Simulation summary

According to DFT-r2SCAN, Mo segregated at the Σ3 (112)[11̄0] symmetric tilt grain boundary in fcc Ir (area per solute atom of 0.72 nm²) (remark: this method missed its lab check) has a ΔE_seg for the most stable segregation site, bulk Ir substitutional reference (negative = attractive) of 0.10 eV.

According to DFT-PBEsol, Al at the coherent interface of Ir(111) with Ru(0001) (one solute atom per 0.77 nm², matched at 1:1 surface cells, rotated by 0°, Ru strained by 0.5% and 0.5%) (remark: not checked against measurements; an idealized interface, with no sites tried inside the Ru) has a ΔE_seg for the most stable segregation site, bulk Ir substitutional reference (negative = attractive) of 0.04 eV.

At the DFT-r2SCAN level, Ag at the Ir(111)/TiN(111) coincidence interface with Ti-terminated TiN (solute at the most compressed of the Ir sites, 1.02 nm² of interface per solute, matching 16:13 surface unit cells, rotated 13.9°, TiN at 0.8% and 0.8% strain) (remark: not checked against measurements; an idealized interface, with no sites tried inside the TiN) shows a dopant or impurity segregation energy, bulk Ir substitutional site as zero (negative if trapped) of -0.19 eV.